Calculated properties

Crystal, Space group, Functional, Remark, Result
Ag3(SeO4)F, "P-43m, No. 215", r²SCAN, -, elastic tensor component C11 75.6 GPa; elastic tensor component C12 69.3 GPa; elastic tensor component C44 7.9 GPa
Mg3AgGa12, "P4/mmm, No. 123", r²SCAN, -, elastic tensor component C11 83.0 GPa; elastic tensor component C12 48.4 GPa; elastic tensor component C13 49.5 GPa; elastic tensor component C33 83.9 GPa; elastic tensor component C44 -0.4 GPa; elastic tensor component C66 8.1 GPa
Mg2(PO4)(OH)·3H2O, P21/c, r²SCAN, -, elastic tensor component C46 1.5 GPa
Sc3Te2Se2, "C2/m, No. 12", r²SCAN+rVV10, -, elastic tensor component C44 28.6 GPa; elastic tensor component C55 43.7 GPa; elastic tensor component C66 37.8 GPa; elastic tensor component C15 -7.6 GPa; elastic tensor component C25 -7.9 GPa; elastic tensor component C35 18.4 GPa
Ca2Pd2In, "C2/c, No. 15", r²SCAN, -, elastic tensor component C46 3.2 GPa
perovskite CdTiO3, "Pnma, No. 62", r²SCAN, -, elastic tensor component C44 92.5 GPa; elastic tensor component C55 104 GPa; elastic tensor component C66 97.0 GPa
Ca6PdIn5, Immm, r²SCAN, -, elastic tensor component C44 35.3 GPa; elastic tensor component C55 6.1 GPa; elastic tensor component C66 37.2 GPa
Cs3Sn2(SO4)2Cl3, "C2/m, No. 12", r²SCAN, -, elastic tensor component C46 2.0 GPa
C5H12CuIN2S, P-1, r²SCAN+rVV10, -, elastic tensor component C24 3.7 GPa; elastic tensor component C25 -0.2 GPa; elastic tensor component C26 -0.2 GPa; elastic tensor component C34 0.8 GPa; elastic tensor component C35 2.3 GPa; elastic tensor component C36 1.3 GPa
beta-AgVO3, Cm, r²SCAN, -, elastic tensor component C46 8.8 GPa
BaCo4InO7, "P1, No. 1", r²SCAN+U, -, elastic tensor component C44 35.1 GPa; elastic tensor component C55 34.4 GPa; elastic tensor component C66 40.9 GPa; elastic tensor component C14 -1.4 GPa; elastic tensor component C15 -0.4 GPa; elastic tensor component C16 0.0 GPa
Mg6PdCu, "I4/mmm, No. 139", r²SCAN, -, elastic tensor component C11 109 GPa; elastic tensor component C12 20.7 GPa; elastic tensor component C13 46.9 GPa; elastic tensor component C33 54.1 GPa; elastic tensor component C44 59.5 GPa; elastic tensor component C66 26.5 GPa
Ba2Pd6BP, R-3m, r²SCAN, -, elastic tensor component C11 129 GPa; elastic tensor component C12 81.5 GPa; elastic tensor component C13 95.5 GPa; elastic tensor component C33 124 GPa; elastic tensor component C44 27.9 GPa; elastic tensor component C14 -6.2 GPa
Ag2ZnSn, "P4/mmm, No. 123", r²SCAN, elastically unstable, elastic tensor component C11 123 GPa; elastic tensor component C12 43.6 GPa; elastic tensor component C13 67.1 GPa; elastic tensor component C33 85.6 GPa; elastic tensor component C44 -11.2 GPa; elastic tensor component C66 24.5 GPa
Zr3FeRu2, "P4/mmm, No. 123", r²SCAN, -, elastic tensor component C11 329 GPa; elastic tensor component C12 93.5 GPa; elastic tensor component C13 91.4 GPa; elastic tensor component C33 324 GPa; elastic tensor component C44 59.4 GPa; elastic tensor component C66 61.2 GPa
CaAgP, "P21/m, No. 11", r²SCAN, -, elastic tensor component C44 50.2 GPa; elastic tensor component C55 43.2 GPa; elastic tensor component C66 45.3 GPa; elastic tensor component C15 1.6 GPa; elastic tensor component C25 -1.4 GPa; elastic tensor component C35 0.0 GPa
Ba3SnO, Imma, r²SCAN+rVV10, -, elastic tensor component C11 81.1 GPa; elastic tensor component C12 23.9 GPa; elastic tensor component C13 22.5 GPa; elastic tensor component C22 77.3 GPa; elastic tensor component C23 25.9 GPa; elastic tensor component C33 77.5 GPa
TlV3O8, P21/m, r²SCAN, -, elastic tensor component C44 2.5 GPa; elastic tensor component C55 13.3 GPa; elastic tensor component C66 40.7 GPa; elastic tensor component C15 9.7 GPa; elastic tensor component C25 9.5 GPa; elastic tensor component C35 6.6 GPa
C15H11ClO2, "P-1, No. 2", r²SCAN+rVV10, -, elastic tensor component C45 -0.7 GPa; elastic tensor component C46 -0.5 GPa; elastic tensor component C56 0.2 GPa
Sc3ZnO, "Pm-3m, No. 221", r²SCAN, -, elastic tensor component C11 222 GPa; elastic tensor component C12 52.1 GPa; elastic tensor component C44 81.9 GPa
Sr2CaAl9, R-3m, r²SCAN, -, elastic tensor component C11 104 GPa; elastic tensor component C12 31.7 GPa; elastic tensor component C13 34.6 GPa; elastic tensor component C33 116 GPa; elastic tensor component C44 34.0 GPa; elastic tensor component C14 -5.9 GPa
TlFeF4, "C2/c, No. 15", r²SCAN+U, -, elastic tensor component C44 47.5 GPa; elastic tensor component C55 24.2 GPa; elastic tensor component C66 22.2 GPa; elastic tensor component C15 7.3 GPa; elastic tensor component C25 -1.1 GPa; elastic tensor component C35 -12.7 GPa
Ba2Ca3InAl5, P-6m2, r²SCAN, -, elastic tensor component C11 74.5 GPa; elastic tensor component C12 23.3 GPa; elastic tensor component C13 19.3 GPa; elastic tensor component C33 60.2 GPa; elastic tensor component C44 20.7 GPa
Y3Zn2Al7, "R-3m, No. 166", r²SCAN, -, elastic tensor component C11 170 GPa; elastic tensor component C12 38.8 GPa; elastic tensor component C13 47.3 GPa; elastic tensor component C33 175 GPa; elastic tensor component C44 63.7 GPa; elastic tensor component C14 -4.6 GPa
perovskite GdVO3, -, r²SCAN+U, -, elastic tensor component C11 295 GPa; elastic tensor component C12 133 GPa; elastic tensor component C13 158 GPa; elastic tensor component C22 333 GPa; elastic tensor component C23 125 GPa; elastic tensor component C33 288 GPa
Sr2Ni3AgSb4, "P-4m2, No. 115", r²SCAN, -, elastic tensor component C11 116 GPa; elastic tensor component C12 54.7 GPa; elastic tensor component C13 59.7 GPa; elastic tensor component C33 121 GPa; elastic tensor component C44 31.8 GPa; elastic tensor component C66 32.0 GPa
YIrGe2, "Immm, No. 71", r²SCAN, -, elastic tensor component C44 70.8 GPa; elastic tensor component C55 38.3 GPa; elastic tensor component C66 61.8 GPa
PbO, Pmn21, r²SCAN+rVV10, -, elastic tensor component C11 112 GPa; elastic tensor component C12 11.6 GPa; elastic tensor component C13 11.5 GPa; elastic tensor component C22 37.1 GPa; elastic tensor component C23 11.6 GPa; elastic tensor component C33 49.8 GPa
BaLaCuS3, "Cmcm, No. 63", r²SCAN+rVV10, -, elastic tensor component C44 4.3 GPa; elastic tensor component C55 34.0 GPa; elastic tensor component C66 40.5 GPa
C22H18Cu4I4N4S2, P-1, r²SCAN+rVV10, -, elastic tensor component C11 28.5 GPa; elastic tensor component C12 12.9 GPa; elastic tensor component C13 4.7 GPa; elastic tensor component C22 22.8 GPa; elastic tensor component C23 10.4 GPa; elastic tensor component C33 24.9 GPa
Cs2U3TaO12, "C2/m, No. 12", r²SCAN+U, -, elastic tensor component C11 177 GPa; elastic tensor component C12 50.9 GPa; elastic tensor component C13 48.8 GPa; elastic tensor component C22 149 GPa; elastic tensor component C23 47.8 GPa; elastic tensor component C33 140 GPa
Zr2Pd3Au2, "C2/m, No. 12", r²SCAN, -, elastic tensor component C11 270 GPa; elastic tensor component C12 138 GPa; elastic tensor component C13 120 GPa; elastic tensor component C22 229 GPa; elastic tensor component C23 159 GPa; elastic tensor component C33 216 GPa